Calculated properties

Within r2SCAN, the (10-11) surface of SrMg2Sb2 (P-3m1) is found to have an ionization potential (IP) of 4.0 eV. SiF4 (I-43m) was studied in rev-vdW-DF2, where its mass density equals 2.15 g/cm³ and its energy above the convex hull of competing phases equals -3144 meV per atom. As measured, it has a density of 2.18 g/cm³.